Simulation summary

- tetragonal HfSi<sub>3</sub>C<sub>4</sub> (space group No. 115): GFN1-xTB (tight binding) (remark: doubtful) harmonic mean of the directional hole effective masses 1.714 m₀
- monoclinic YScGa<sub>2</sub>N<sub>4</sub> (space group No. 12): PBEsol harmonic mean of the directional hole effective masses 0.552 m₀
- K5AgO2S (space group P4/mmm): PBEsol (remark: doubtful) harmonic mean of the directional hole effective masses 2.158 m₀
- Li2Zn2AsP (space group Cm): r2SCAN+D3(BJ)-ATM harmonic mean of the directional hole effective masses 0.224 m₀, energy of mixing ΔE<sub>mix</sub> (reference states: LiZnAs and LiZnP, both in space group P63mc) 3.446 meV per atom
- orthorhombic LaAlSe<sub>2</sub> (space group No. 31): PBEsol harmonic mean of the directional hole effective masses 0.350 m₀, Hill shear modulus 40.44 GPa, VRH Young's modulus 99.98 GPa, ν<sub>H</sub> 0.236, longitudinal sound velocity v<sub>l</sub> (polycrystalline) 4.513 km s⁻¹
- SrMgO2 (space group P4/mmm): r²SCAN harmonic mean of the directional hole effective masses 1.072 m₀
- Zr3GeO8 (space group P-43m): AK13 (remark: doubtful) harmonic mean of the directional hole effective masses 3.549 m₀
- monoclinic In<sub>2</sub>Al<sub>2</sub>P<sub>3</sub>Sb (space group No. 8): PBEsol harmonic mean of the directional hole effective masses 0.194 m₀
- Li3CuAg2At6 (space group P31m): r²SCAN harmonic mean of the directional hole effective masses 0.534 m₀
- BaZrSiO5 (space group C2/c): OFR2 (remark: doubtful) harmonic mean of the directional hole effective masses 1.676 m₀
- cubic CdAgRhH<sub>6</sub> (space group No. 216): optB88-vdW harmonic mean of the directional hole effective masses 0.988 m₀
- trigonal Pb<sub>3</sub>Zn<sub>3</sub>Se<sub>5</sub>Te (space group No. 156): r2SCAN-L harmonic mean of the directional hole effective masses 0.398 m₀
- Cs2NaAuO (space group P4/mmm): PBEsol (remark: doubtful) harmonic mean of the directional hole effective masses 1.139 m₀
- rhombohedral CdY<sub>2</sub>SiO<sub>6</sub> (space group No. 148): PBEsol (remark: doubtful) harmonic mean of the directional hole effective masses 2.091 m₀
- tetragonal Li<sub>2</sub>CuAsS<sub>4</sub> (space group No. 121): HISS (remark: doubtful) harmonic mean of the directional hole effective masses 1.677 m₀
- rhombohedral LiInSeTe (space group No. 160): r²SCAN harmonic mean of the directional hole effective masses 0.490 m₀